When ZrTiSi$_{2}$O$_{8}$ (I$\bar{4}$m2) is calculated with HSE06 hybrid DFT (remark: doubtful: it includes the strain energy of another functional's geometry), the ΔH$_{mix}$ relative to ZrSiO$_{4}$ (I41/amd) and TiSiO$_{4}$ (I41/amd) is 24.45 meV per atom.